Simulation summary

When a substitutional Bi impurity at the Hg site in HgZnSe2 (I-42d) (1 in every 10 substituted) is calculated with PET-OMat-S (machine-learned potential), the substitution energy E_sub is 0.48 eV.
We ran DFT-r2SCAN on a substitutional Mo impurity at the Ti site in TiRu2Ni2Al3 (Cm) (1 in every 4 substituted) and found that its substitution energy E_sub is 2.30 eV.
We ran DFT-r2SCAN on a substitutional Ge impurity at the In site in Ca2Au3InAl4 (P-4m2) (1 in every 4 substituted) and found that its substitution energy E_sub is -0.09 eV.
We ran r2SCAN+rVV10 on a substitutional Y impurity at the Sr site in Sr2AuBiO6 (C2/m) (1 in every 10 substituted) and found that its substitution energy E_sub is -1.47 eV.
We ran r2SCAN+rVV10 on Li substituting for Cu in L12 AuCu3 (Pm-3m) (1 in 24) (remark: doubtful: it includes the strain energy of another functional's geometry) and found that its substitution energy E_sub is -0.54 eV.
When Ge substituting for Si (site 2 of 3) in Y2RuIr3Si4 (P-4m2) (1 in 16) is calculated with r2SCAN+SOC (remark: doubtful: it includes the strain energy of another functional's geometry), the substitution energy E_sub is 0.70 eV.
When a substitutional Te impurity at the Mo site in epsilon-molybdenum trioxide (1 in every 8 substituted) is calculated with DFT-HSE06 (remark: doubtful: it includes the strain energy of another functional's geometry), the substitution energy E_sub is 5.79 eV.
We ran DFT-r2SCAN on a substitutional Zn impurity at the Sn site in Ti2Sn (P63/mmc) (1 in every 12 substituted) (remark: doubtful) and found that its substitution energy E_sub is 0.69 eV.